Simulation summary

With CCSD(T)//ωB97X-D3(BJ), we obtain for the gas-phase dissociative ionization e⁻ + MnMe(CO) → MnMe⁺ + CO + 2 e⁻ (remark: not checked against measurements; spin-contaminated; a structure keeps a stray imaginary mode) a reaction threshold energy from thermochemistry at 0 K of 7.19 eV. With optB88-vdW//rev-vdW-DF2, we obtain for the reaction Rh(acac)* → Rh(CH3C(O)CHC(CH2)O)* + H* on Rh(111) (acac: acetylacetonate) (remark: the same calculation in rev-vdW-DF2 missed its lab check) a reaction barrier measured from the adsorbed reactant of 0.46 eV. With scalar-relativistic r2SCAN, we obtain for a two-atom system of uncharged Al and Ru in free space (lowest-lying state found, measured from the free-atom dissociation limit) (remark: not checked against measurements) a pair interaction energy at an interatomic distance of 1.8 Å of -0.547 eV and a pair interaction energy at an interatomic distance of 2 Å of -2.081 eV. With binary-encounter-Bethe (BEB) theory on Hartree-Fock orbitals with an ωB97M-V threshold, we obtain for gaseous HfCl2(NH2) (name: amidodichlorohafnium) (remark: not checked against measurements; Hartree-Fock's electronic state may differ from DFT's) a Maxwellian electron-impact ionization rate coefficient at Te = 2 eV of 5.7e-16 m³/s, a Maxwellian electron-impact ionization rate coefficient at Te = 3 eV of 3.6e-15 m³/s, a Maxwellian electron-impact ionization rate coefficient at Te = 5 eV of 2e-14 m³/s and a Maxwellian electron-impact ionization rate coefficient at Te = 10 eV of 9.7e-14 m³/s.